When a C(Ge) center in Ge4S3Se (P-1) (ordered alloy, Wyckoff position 2i with 2 S and 1 Se neighbors at an average distance of 2.47 Å) is calculated with r2SCAN+rVV10, the C site-projected magnetic moment inside the PAW augmentation sphere, defect charge -1 is 0.30 μ_B.